DFT results

An interstitial nitrogen atom (N_i) in melt-quenched amorphous Te33.33O66.67 (at.%) (site-to-site average) was studied in HSE06 hybrid DFT (remark: this method missed its lab check; a learned potential made the glass; only 3 of 6 sites gave a value), where its vertical level position in the gap measured from EV, charge change -2 to -1 equals 0.85 eV and its Ec − E_vert(-2→-1) equals 3.06 eV.